Ti₃Ru₄Pt in #47 by MACE-MPA-0 (machine-learned potential) -> lowest optical-branch frequency at the BZ center (negative for an imaginary mode) 50.20 cm-1
ScNbO4 in P21/c by r²SCAN -> lowest optical-branch frequency at the BZ center (negative for an imaginary mode) -100.9 cm-1, relative permittivity εr (electronic contribution, averaged over directions) 5.315, directionally averaged long-wavelength refractive index 2.305
SnTiS2Se2 in P3m1 by r2SCAN+rVV10 -> lowest optical-branch frequency at the BZ center (negative for an imaginary mode) 15.71 cm-1
BiAlO₃ in #148 by HSE06+D3(BJ) -> lowest optical-branch frequency at the BZ center (negative for an imaginary mode) 113.6 cm-1